Simulation summary

gaseous LaH(OEt)2, name: diethoxohydridolanthanum
functional: ωB97X-D3(BJ)
center-to-ligand La-H separation: 2.184 Å
center-to-ligand La-O separation: 2.165 Å
angle between the La–H and La–O bonds: 111 °
O–La–O interatomic angle: 113 °